the gas-phase dissociative ionization e⁻ + SiMe2(OMe) → SiMe2⁺ + OCH3 + 2 e⁻ was studied in ωB97M-V//ωB97X-D3(BJ) (remark: not checked against measurements), where its thermodynamic threshold energy at 0 K equals 11.33 eV.
the gas-phase ion-pair formation e⁻ + EtCHO → CH2CH2CHO⁺ (much stretched) + H⁻ + e⁻ (parent molecule: propanal) was studied in ωB97M-V//ωB97X-D3(BJ) (remark: not checked against measurements; DFT may falsely share the charge between the ion's pieces), where its thermodynamic threshold energy at 0 K equals 11.63 eV.
the gas-phase dissociative ionization e⁻ + AlMeI → AlI + CH3⁺ + 2 e⁻ was studied in CCSD(T)//ωB97X-D3(BJ) (remark: not checked against measurements), where its thermodynamic threshold energy at 0 K equals 11.29 eV.
dissociative electron attachment to gas-phase SnH(vinyl) yielding SnH⁻ and neutral C2H3 was studied in r2SCAN-D4//ωB97X-D3(BJ) (remark: not checked against measurements), where its thermodynamic threshold energy at 0 K equals 1.21 eV.
Within r2SCAN-D4//ωB97X-D3(BJ), the OH⁻ + GaCl(OH) fragmentation channel in DEA to gaseous GaCl(OH)2 (remark: not checked against measurements) is found to have a thermodynamic threshold energy at 0 K of 2.50 eV.
the gas-phase EI fragmentation pathway BCl(AsH3) + e⁻ → B(AsH3) + Cl⁺ + 2e⁻ was studied in r2SCAN-D4//ωB97X-D3(BJ) (remark: not checked against measurements; the neutral has a lower form), where its thermodynamic threshold energy at 0 K equals 17.88 eV.
the gas-phase dissociative electron attachment e⁻ + Ir(acac)(C2H4) → Ir(C2H4) + acac⁻ (acac: acetylacetonato) was studied in PBE0-D3(BJ)//ωB97X-D3(BJ) (remark: not checked against measurements), where its thermodynamic threshold energy at 0 K equals 1.00 eV.
Within PBE0-D3(BJ)//ωB97X-D3(BJ), the gas-phase dissociative electron attachment e⁻ + ReO3Me → ReO2Me + O⁻ (remark: not checked against measurements) is found to have a thermodynamic threshold energy at 0 K of 5.17 eV.
the gas-phase dissociative electron attachment e⁻ + TiMeF2 → TiF2⁻ + CH3 was studied in CCSD(T)//ωB97X-D3(BJ) (remark: not checked against measurements), where its thermodynamic threshold energy at 0 K equals 1.78 eV.
Within PBE0-D3(BJ)//ωB97X-D3(BJ), the gas-phase dissociative ionization e⁻ + Al(OiPr)2 → Al(OiPr)⁺ + OiPr + 2 e⁻ (remark: not checked against measurements) is found to have a thermodynamic threshold energy at 0 K of 11.21 eV.
Within ωB97M-V//ωB97X-D3(BJ), the gas-phase DEA channel CrO(OH) + e⁻ → CrO⁻ + OH (remark: not checked against measurements; a ground state's spin is unsure) is found to have a thermodynamic threshold energy at 0 K of 3.36 eV.
the gas-phase dissociative electron attachment e⁻ + SiF(OEt) → Si(OEt)⁻ + F was studied in ωB97M-V//ωB97X-D3(BJ) (remark: not checked against measurements), where its thermodynamic threshold energy at 0 K equals 6.23 eV.
Within PBE0-D3(BJ)//ωB97X-D3(BJ), the gas-phase ion-pair formation e⁻ + AlMe2(GeH3) → AlMe2⁺ + GeH3⁻ + e⁻ (remark: not checked against measurements) is found to have a thermodynamic threshold energy at 0 K of 7.53 eV.
Within B2GP-PLYP-D3(BJ)//ωB97X-D3(BJ), the gas-phase dissociative electron attachment e⁻ + TeMeBr → TeMe + Br⁻ (remark: not checked against measurements) is found to have a thermodynamic threshold energy at 0 K of -1.11 eV.
Within ωB97M-V//ωB97X-D3(BJ), the gas-phase dissociative ionization e⁻ + Si(NEt2)2 → Si(NEt2)⁺ + NEt2 + 2 e⁻ (remark: not checked against measurements) is found to have a thermodynamic threshold energy at 0 K of 9.42 eV.
Within ωB97M-V//ωB97X-D3(BJ), the gas-phase dissociative electron attachment e⁻ + OsO2 → OsO + O⁻ (remark: not checked against measurements; a ground state's spin is unsure; spin-contaminated; lacks the spin-orbit correction) is found to have a thermodynamic threshold energy at 0 K of 4.87 eV.